WReS2Se2 (P-6m2); PBE+D3(BJ); lattice constant a 3.150 Å; lattice constant c 12.63 Å; density 9.054 g/cm³; mean distance to the nearest neighbour 2.472 Å; shortest distance from W to its first shell of neighbours 2.409 Å; longest distance from W to its first shell of neighbours 2.409 Å
InGa3As2Sb2 (Amm2), +4.5% biaxial strain in the (010) plane; r2SCAN; lattice constant a 4.430 Å; lattice constant b 8.340 Å; lattice constant c 12.59 Å; density 5.121 g/cm³; mean distance to the nearest neighbour 2.605 Å; shortest distance from Sb to its first shell of neighbours 2.633 Å
tin zinc oxide SnZnO2 (Pm, monoclinic); rev-vdW-DF2; lattice constant a 4.665 Å; lattice constant b 3.313 Å; lattice constant c 5.374 Å; density 4.781 g/cm³; mean distance to the nearest neighbour 1.959 Å; β of the conventional cell 115.4 °
hafnium zirconium nitride HfZr2N3 (P-6m2, hexagonal); PBEsol; lattice constant a 3.149 Å; lattice constant c 16.28 Å; density 9.576 g/cm³; mean distance to the nearest neighbour 2.262 Å
AgO4I (I-42m, tetragonal), -0.5% biaxial strain in the (001) plane; PBE+D3(BJ); lattice constant a 5.194 Å; lattice constant c 7.169 Å; density 5.131 g/cm³; mean distance to the nearest neighbour 1.913 Å; shortest distance from O to its first shell of neighbours 1.811 Å; longest distance from O to its first shell of neighbours 1.811 Å [lab value: unstrained AgO4I (I41/a): density = 5.57 g/cm³]
tantalum oxide Ta2O5 (Pmmn, orthorhombic), +1.5% uniaxial strain along [001]; PBEsol; lattice constant a 3.839 Å; lattice constant b 12.96 Å; lattice constant c 3.925 Å; density 7.514 g/cm³; mean distance to the nearest neighbour 1.902 Å; shortest distance from Ta to its first shell of neighbours 1.857 Å [lab value: unstrained Ta2O5 (phase not stated): density = 7.8 g/cm³]
gadolinium aluminum antimonide Gd5Al2Sb6 (Pbam, orthorhombic); PBE+U; lattice constant a 11.59 Å; lattice constant b 14.87 Å; lattice constant c 4.275 Å
Mo3ReS5Se3 (P3m1, trigonal), +2% uniaxial strain along [1-100]; PBE+D3(BJ); lattice constant a 3.255 Å; lattice constant c 24.36 Å; density 6.555 g/cm³; mean distance to the nearest neighbour 2.439 Å; shortest distance from Mo to its first shell of neighbours 2.405 Å; longest distance from Mo to its first shell of neighbours 2.538 Å
lithium strontium gallium phosphide LiSrGaP2 (I-4m2, tetragonal); PBEsol; lattice constant a 3.891 Å; lattice constant c 12.70 Å; density 3.907 g/cm³; mean distance to the nearest neighbour 2.602 Å; shortest distance from Sr to its first shell of neighbours 3.232 Å; longest distance from Sr to its first shell of neighbours 3.232 Å
Ca2V12As4P3 (P-6, hexagonal); PBE; lattice constant a 10.26 Å; lattice constant c 3.406 Å
ordered Mg0.5Cd0.5Se0.25Te0.75 (Cm, monoclinic), -1.6% uniaxial strain along [001]; r2SCAN; lattice constant a 16.68 Å; lattice constant b 4.555 Å; lattice constant c 7.689 Å; density 4.702 g/cm³; mean distance to the nearest neighbour 2.711 Å; shortest distance from Se to its first shell of neighbours 2.635 Å
HfZr (P-6m2); PBEsol; lattice constant a 3.168 Å; lattice constant c 5.064 Å; density 10.17 g/cm³; mean distance to the nearest neighbour 3.124 Å; shortest distance from Zr to its first shell of neighbours 3.124 Å; longest distance from Zr to its first shell of neighbours 3.168 Å
ordered Sn0.5Ge0.5O (Cmc2_1, orthorhombic); rev-vdW-DF2; lattice constant a 4.702 Å; lattice constant b 4.903 Å; lattice constant c 11.45 Å; density 5.618 g/cm³; mean distance to the nearest neighbour 1.985 Å
zirconium molybdenum phosphide ZrMoP (P-62m, hexagonal), -0.8% biaxial strain in the (0001) plane; PBEsol; lattice constant a 6.826 Å; lattice constant c 3.438 Å; density 7.832 g/cm³; mean distance to the nearest neighbour 2.556 Å; shortest distance from Zr to its first shell of neighbours 2.694 Å; longest distance from Zr to its first shell of neighbours 2.967 Å
HfZr2Ti3N6 (C2/m), -1% biaxial strain in the (001) plane; r2SCAN; lattice constant a 9.796 Å; lattice constant b 4.387 Å; lattice constant c 6.292 Å; density 7.611 g/cm³; mean distance to the nearest neighbour 2.186 Å; shortest distance from N to its first shell of neighbours 2.170 Å
V3GaSn intermetallic (Pnma, orthorhombic); PBE; lattice constant a 7.392 Å; lattice constant b 5.432 Å; lattice constant c 8.452 Å
indium aluminum germanide InAlGe (P6_3/mmc, hexagonal), at 6 GPa; PBEsol; lattice constant a 4.583 Å; lattice constant c 6.202 Å; density 6.313 g/cm³; mean distance to the nearest neighbour 2.786 Å; shortest distance from Ge to its first shell of neighbours 2.646 Å; longest distance from Ge to its first shell of neighbours 2.646 Å
ordered InGa0.5Al0.5O3 (Cm, monoclinic), +2.4% uniaxial strain along [100]; PBE; lattice constant a 12.62 Å; lattice constant b 3.153 Å; lattice constant c 6.386 Å; density 5.755 g/cm³; mean distance to the nearest neighbour 1.960 Å; shortest distance from In to its first shell of neighbours 2.030 Å
ordered Mg0.75Hg0.25S0.25Te0.75 (Pmm2, orthorhombic); PBEsol; lattice constant a 4.452 Å; lattice constant b 8.957 Å; lattice constant c 6.184 Å; density 4.635 g/cm³; mean distance to the nearest neighbour 2.628 Å; shortest distance from S to its first shell of neighbours 2.445 Å
GdOs4Sn6 (I-42m); PBE+U; lattice constant a 6.935 Å; lattice constant c 9.994 Å
Mg3SbBi (P3m1, trigonal), +0.8% biaxial strain in the (0001) plane; PBEsol; lattice constant a 4.640 Å; lattice constant c 7.223 Å; density 4.977 g/cm³; mean distance to the nearest neighbour 2.927 Å; shortest distance from Bi to its first shell of neighbours 2.899 Å; longest distance from Bi to its first shell of neighbours 3.133 Å
titanium niobium carbide TiNbC2 (P4/mmm, tetragonal), at 1.5 GPa; PBE; lattice constant a 3.119 Å; lattice constant c 4.401 Å; density 6.393 g/cm³; mean distance to the nearest neighbour 2.201 Å; shortest distance from Nb to its first shell of neighbours 2.201 Å; longest distance from Nb to its first shell of neighbours 2.205 Å
Ni3Cu4 intermetallic (C2/m, monoclinic), +1% uniaxial strain along [010]; PBEsol; lattice constant a 8.247 Å; lattice constant b 2.513 Å; lattice constant c 7.438 Å; density 9.310 g/cm³; mean distance to the nearest neighbour 2.463 Å; shortest distance from Ni to its first shell of neighbours 2.439 Å
Cu2AsBr (P3m1, trigonal), +1.5% uniaxial strain along [11-20]; PBEsol; lattice constant a 3.538 Å; lattice constant c 7.245 Å; density 5.886 g/cm³; mean distance to the nearest neighbour 2.327 Å; shortest distance from Cu to its first shell of neighbours 2.250 Å; longest distance from Cu to its first shell of neighbours 2.475 Å